Calculated properties

Q: What does TPSS give for a nanosheet of MgCl$_2$ [Pmma, No. 51] (1 ML)?
A: The electron affinity (EA) is 2.67 eV.